Within r²SCAN+U, VZnP2O7 (#2) is found to have a volume per atom of 11 A^3/atom.